{"compound": "Rb2TeO3 (rubidium tellurite)", "space_group": "P-3", "method": "r2SCAN with independent particles and HSE06's gap, at long wavelengths", "independent-particle birefringence Δn in the long-wavelength limit": 0.087, "static refractive index in the independent-particle approximation": 1.70}
{"compound": "CsSnCl3 (cesium tin trichloride)", "space_group": "R3c", "method": "r2SCAN+rVV10, averaged at 300 K", "⟨m_h*⟩ [m₀]": 0.84}
{"compound": "ThAsBr", "space_group": "Pnma", "method": "DFT (r2SCAN)", "ρ [g cm⁻³]": 7.13, "energy above the convex hull of competing phases [meV atom⁻¹]": 142, "atomization energy per atom [eV atom⁻¹]": 4.98}
{"compound": "TiTaRe2", "space_group": "Fm-3m", "method": "r2SCAN, at 300 K with vibrations", "V(300 K) from r2SCAN with phonon contributions [Å3/atom]": 15.68}
{"compound": "FrLaO2", "space_group": "P6_3/mmc", "method": "DFT (r2SCAN)", "formation energy per atom [eV atom⁻¹]": -2.73}
{"compound": "LuAlCO", "space_group": "P3m1", "method": "DFT (r2SCAN)", "total magnetic moment per atom [Bohr magnetons per atom]": 0.00}
{"compound": "BaPtSb", "space_group": "P-6m2", "method": "r2SCAN, for the best-conducting or the mean polarisation", "photon energy at which the interband ε_2 reaches 1 for the best-conducting or the mean polarization [eV]": 0.43, "lowest plasmon resonance energy (max-conductivity or avg. polarization) [eV]": 2.91}
{"compound": "NH3OF4", "space_group": "P1", "method": "r2SCAN+rVV10", "calculated E_g (direct) [eV]": 3.50}
{"compound": "Ni3InAs", "space_group": "Pbcm", "method": "DFT (PBEsol)", "direction-averaged CLTE (PBEsol, full QHA, T = 300 K) [ppm/°C]": 15.7, "magnitude ratio of negative to positive mode contributions to the CTE at room temperature (PBEsol) [%]": 0.0}
{"compound": "CaAl2As2", "space_group": "R-3m", "method": "r2SCAN+rVV10", "total magnetic moment per atom [Bohr magnetons per atom]": 0.00}
{"compound": "α-cadmium uranate", "system": "temperature: 600, doping: 20", "method": "scattering in proportion to the density of states in r2SCAN with spin-orbit coupling", "thermoelectric power for 10²⁰ electrons/cm³ at 600 K assuming a relaxation time inversely proportional to the density of states [μV/K]": -477, "p-type Seebeck coefficient S (10²⁰ cm⁻³, 600 K, DOS-proportional scattering) [μV/K]": 364}
{"compound": "Cu3TiTe2S2", "space_group": "Cmm2", "method": "DFT (PBEsol)", "phonon-limited TCR at room temperature [% per K]": 0.36}
{"compound": "AuCu3-type LaPd3", "method": "phonons alone in PBEsol, at 300 K", "electron mean free path at room temperature [nm]": 26.0}
{"compound": "Nb4C2PS2", "space_group": "R3m", "method": "r2SCAN+rVV10", "ρ [g cm⁻³]": 6.06, "atomization energy per atom [eV atom⁻¹]": 6.80, "electronic DOS g(E_F) [per eV per atom]": 0.27}
{"compound": "MgNi2Sn", "space_group": "Fm-3m", "method": "isotropic Eliashberg theory in PBEsol", "superconducting T_c within the isotropic approximation to Eliashberg theory [K]": 0.0}
{"compound": "Na2PdBr6", "space_group": "P-31m", "method": "r2SCAN+rVV10", "formation energy per atom [eV atom⁻¹]": -0.94}